Simulation summary

According to WC, Au3GaSn (0 1 0) (space group P2_1/m, No. 11) (6.3 Å thick film) has a calculated band gap of 0.00 eV.
According to AM05, Pb(Al) in RuFeAl2 (space group Fm-3m, No. 225) (sublattice concentration 1/16) (remark: doubtful) has a net spin moment of the cell of 9.316 μB.
According to r²SCAN+rVV10, Ni substituting for Cu in Cu2SiS3 (space group Cmc21) (1 in 12) has a net spin moment of the cell of 1 μB and a largest spin moment on one atom of 0.891 μB.
At the r2SCAN meta-GGA level, B2NP (11-20) (space group R3m, No. 160) (5.8 Å thick film) shows a mean distance to the nearest neighbour of 1.618 Å, a distance between the film's outermost nuclei of 5.808 Å and a shortest distance between two atoms of 1.423 Å.
According to BEEF-vdW, neutral Mn(Rh) in MnRh2TeO8 (space group P2/m, No. 10) (cell size N_atoms = 24) has a density of states within about 0.4 eV of the Fermi level of 0.372 states/eV per atom, a spin polarisation near the Fermi level of 25.74 %, a net spin moment of the cell of 9.458 μB and a largest spin moment on one atom of 3.078 μB.
According to r2SCAN meta-GGA, the (100) surface of Ag3AsS4 (space group Pmn21) (3.9 Å film) has a surface energy of 0.43 J/m2.
At the r2SCAN meta-GGA level, Li(Si) in orthorhombic silicon disulfide (sublattice concentration 1/12) shows a net spin moment of the cell of 1 μB and a largest spin moment on one atom of 0.287 μB.
According to DFT (PBEsol), Cd2HgTe3 (0 1 0) (space group Imm2, No. 44) (20.7 Å thick film) has an electron affinity of 4.40 eV.